Computed values

Calculations on ScCu$_4$Sb$_2$ [P4$_2$/mnm, #136] with r2SCAN yield a mean density of states in a window of roughly ±0.4 eV centred on E$_F$ of 0.351 states/eV per atom. Calculations on inverse Heusler Fe2CoSi [F-43m] (+3% biaxial strain in the (001) plane, other dimensions held) with LDA yield a mean density of states in a window of roughly ±0.2 eV centred on E$_F$ of 0.486 states/eV per atom, a mean magnitude of the group velocity on the Fermi surface of 3.586 10⁵ m/s, a spin polarization near E$_F$ of 23.28 %, a highest spin moment of any atom of 2.555 Bohr magnetons, a magnetocrystalline anisotropy energy (positive for an easy axis) of -0.009 meV/atom and a MCA energy density (+ easy axis, − easy plane) of -0.138 MJ/m³.